Calculated properties

crystal; system; theory; remark; initial-state Te 3d core-level binding-energy shift relative to the perfect crystal, averaged over 4 atoms 2.8 Å from the defect center [eV]; initial-state Cd 3d core-level binding-energy shift relative to the perfect crystal, averaged over 11 atoms 4.6 Å from the defect center [eV]
Cd1 Te1; Ag incorporated on the Cd sublattice (Ag_Cd), defect charge of -1; r²SCAN; such values missed their lab check, which had only other elements; -0.49; -0.31